Within r2SCAN+D3(BJ), Ba2H2BrI in P4mm is found to have a frequency of the lowest Γ-point optical mode (negative values denote imaginary frequencies) of 59.71 1/cm, a mean electronic dielectric constant ε<sub>∞</sub> of 3.922, a direction-averaged n(0) of 1.980 and an optical birefringence (extraordinary minus ordinary) of -0.013. Ag<sub>2</sub>HgSnSe<sub>2</sub>Te<sub>2</sub> in Fmm2 was studied in GGA-PBEsol (remark: without LO-TO splitting), where its highest phonon wavenumber at q = 0 (without LO–TO splitting) equals 200 1/cm. In the lab, SiC (4H, P63mc) at ambient pressure shows a band gap of 3.23 eV (300 K). 4H-silicon carbide (at 15 GPa) was studied in HSE12s, where its calculated band-gap energy equals 3.2 eV. the Fr-Rb-Ag-Bi compound FrRb<sub>2</sub>Ag<sub>3</sub>Bi<sub>2</sub> in R-3m was studied in r²SCAN, where its calculated band-gap energy equals 1.3 eV. Within r²SCAN, the Cr-Pt compound CrPt<sub>5</sub> in P4/mmm is found to have a density ρ of 18.94 g/cm³, a mean distance to the closest neighbouring atom of 2.716 angstrom, a unit-cell parameter a of 2.769 angstrom, a c-axis lattice parameter of 11.75 angstrom and a ⟨d<sub>NN</sub>⟩ (Pt site, 12-fold coordination) of 2.784 angstrom. Within r²SCAN, Cs<sub>4</sub>KCuO<sub>2</sub>Te in P4/mmm (on the lattice of Cs4KCuO2Se) (remark: without LO-TO splitting) is found to have a highest phonon wavenumber at q = 0 (without LO–TO splitting) of 626 1/cm. Within LAK, the tantalum nickel copper silicide TaNiCuSi<sub>2</sub> in I-4m2 (remark: doubtful: it includes the strain energy of another functional's geometry) is found to have a formation energy from the elements of -0.2 eV/atom. Within r²SCAN, In<sub>3</sub>Al<sub>2</sub>N<sub>3</sub>P<sub>2</sub> in Cm is found to have a unit-cell parameter a of 18.58 angstrom, a b lattice parameter of 3.609 angstrom, a c-axis lattice parameter of 5.136 angstrom, a density ρ of 4.994 g/cm³, a mean distance to the closest neighbouring atom of 2.091 angstrom and a lattice angle β of the conventional cell of 104.0 °.